Calculated properties

Ir(111) on Li2O(111)
functional: r2SCAN+rVV10
interfacial distance: 2.50 angstrom

Sn(100) on SnO2-ended BaSnO3(001)
functional: r2SCAN+rVV10
interfacial distance: 2.15 angstrom

Cd(0001) on polar orthorhombic hafnia-type HfO2(210)
functional: r2SCAN+rVV10
interfacial distance: 2.30 angstrom

Au(111) on MgGa2O4(001) (spinel structure)
functional: r2SCAN+rVV10
interfacial distance: 2.61 angstrom

Cr(110) on TiO2-ended SrTiO3(001) (cubic perovskite structure)
functional: r2SCAN+rVV10
interfacial distance: 1.47 angstrom

Pt(111) on BaF2(111)
functional: r2SCAN+rVV10
interfacial distance: 2.30 angstrom

Mo(110) on MgAl2O4(001) (spinel structure)
functional: r2SCAN+rVV10
interfacial distance: 2.32 angstrom

Ni(001) on LaAlO3(10−14) (rhombohedral perovskite structure)
functional: r2SCAN+rVV10
interfacial distance: 1.61 angstrom

Cu(001) on CdF2(111)
functional: r2SCAN+rVV10
interfacial distance: 1.98 angstrom

W(110) on HfO2(111) (baddeleyite structure)
functional: r2SCAN+rVV10
interfacial distance: 1.61 angstrom

CuAu(101) on CaWO4(001)
functional: r2SCAN+rVV10
interfacial distance: 2.37 angstrom

Pd(001) on bixbyite-type In2O3(110)
functional: r2SCAN+rVV10
interfacial distance: 2.03 angstrom

Pt(111) on ZnO(11−20) (wurtzite structure)
functional: r2SCAN+rVV10
interfacial distance: 2.04 angstrom

Bi(0001) on baddeleyite-type ZrO2(001)
functional: r2SCAN+rVV10
interfacial distance: 2.28 angstrom

Mo(110) on InTaO4(−111)
functional: r2SCAN+rVV10
interfacial distance: 1.31 angstrom

Sn(100) on LiYF4(112)
functional: r2SCAN+rVV10
interfacial distance: 2.64 angstrom

Bi(0001) on CaF2(111) (fluorite structure)
functional: r2SCAN+rVV10
interfacial distance: 3.28 angstrom

Au(111) on K-ended KMgF3(001)
functional: r2SCAN+rVV10
interfacial distance: 3.11 angstrom

Ir(001) on ZrO2(111) (baddeleyite structure)
functional: r2SCAN+rVV10
interfacial distance: 1.76 angstrom

Ni(111) on rutile-type TiO2(101)
functional: r2SCAN+rVV10
interfacial distance: 1.65 angstrom

Rh(001) on tetragonal zirconia-type HfO2(101)
functional: r2SCAN+rVV10
interfacial distance: 1.63 angstrom

Cr(110) on TiO2(100) (rutile structure)
functional: r2SCAN+rVV10
interfacial distance: 1.35 angstrom

Ir(111) on Li3PO4(110)
functional: r2SCAN+rVV10
interfacial distance: 2.31 angstrom

Zn(0001) on YOF(0001)
functional: r2SCAN+rVV10
interfacial distance: 2.74 angstrom